Simulation summary

TiPtSe4 (P2/m), using the TiPtS4 cell parameters
functional: rev-vdW-DF2
electronic density of states near the Fermi level (within about 0.2 eV): 0.315 states/eV per atom

RuCuAl3 (I4mm), sheared by +6.75% between the [110] and [001] axes
functional: DFT-LDA
electronic density of states near the Fermi level (within about 0.2 eV): 0.258 states/eV per atom
total energy per atom referenced to zero strain: 22.27 meV atom⁻¹
shear stress: 8.142 GPa

ditantalum silicide (I4/mcm)
functional: vdW-DF3-opt1
electronic density of states near the Fermi level (within about 0.2 eV): 0.581 states/eV per atom

ZrNb3Co (R3m)
functional: MS-PBEl
electronic density of states near the Fermi level (within about 0.2 eV): 0.918 states/eV per atom

GaAuTe2 (R-3m), using the ScAuTe2 cell parameters
functional: HSE06 hybrid DFT
electronic density of states near the Fermi level (within about 0.2 eV): 0.498 states/eV per atom
Fermi velocity averaged over the Fermi surface: 8.160 10⁵ m/s

Zn2LaSi2 (P4/mmm)
functional: WC
electronic density of states near the Fermi level (within about 0.2 eV): 0.331 states/eV per atom

ZrNi2Cd5 (I4/mmm)
functional: DFT (PBEsol)
electronic density of states near the Fermi level (within about 0.2 eV): 0.494 states/eV per atom

CoNi3 (Pmmn)
functional: r2SCAN meta-GGA
electronic density of states near the Fermi level (within about 0.2 eV): 1.128 states/eV per atom
spin polarization ratio near the Fermi energy: -76.69 %
largest local spin magnetic moment μ_spin: 2.030 Bohr magnetons
measured: CoNi3 (Fm-3m): ordered moment 1.9 μB (for Co, neutron diffraction)

La6GeBi2 (Amm2)
functional: r2SCAN+D3(BJ)
electronic density of states near the Fermi level (within about 0.2 eV): 1.028 states/eV per atom

Nb3B2 (P4/mbm)
functional: DFT (PBEsol)
electronic density of states near the Fermi level (within about 0.2 eV): 0.261 states/eV per atom

Hf2S3 (C2/m)
functional: DFT (PBEsol)
electronic density of states near the Fermi level (within about 0.2 eV): 0.392 states/eV per atom

Mn5Fe (Cm), +1.6% isotropic strain within the (100) plane
functional: HSE06 hybrid DFT
remark: doubtful: the cells may differ in a second way, such as a distortion that only some of them made, so their differences needn't come from the stated change
electronic density of states near the Fermi level (within about 0.2 eV): 0.494 states/eV per atom
total energy per atom referenced to zero strain: 5.966 meV atom⁻¹
direction-averaged in-plane stress σip (positive for tension): 4.343 GPa

Zn2InP2 (I4/mmm)
functional: HSE06 hybrid DFT
electronic density of states near the Fermi level (within about 0.2 eV): 0.350 states/eV per atom

Ba3GaAlSn2 (Imm2)
functional: DFT (PBEsol)
electronic density of states near the Fermi level (within about 0.2 eV): 0.376 states/eV per atom
Hill shear modulus: 20.85 GPa
polycrystalline Young's modulus (Hill): 51.97 GPa
νH: 0.246
longitudinal wave speed cL in a polycrystal: 3.450 km s⁻¹
polycrystalline shear wave velocity: 2.002 km s⁻¹

TaMoS2Se2, 2D sheet, uniaxial Δa/a0 = +4% at fixed transverse dimensions, with a the shortest lattice vector
functional: HSE06 hybrid DFT
electronic density of states near the Fermi level (within about 0.2 eV): 0.225 states/eV per atom
total energy per atom referenced to zero strain: 19.34 meV atom⁻¹
in-plane uniaxial stress (+ tensile, − compressive): 4.553 N/m

PbHgSeTe (P4mm), on the lattice of PbSnSeTe
functional: DFT (PBEsol)
electronic density of states near the Fermi level (within about 0.2 eV): 0.510 states/eV per atom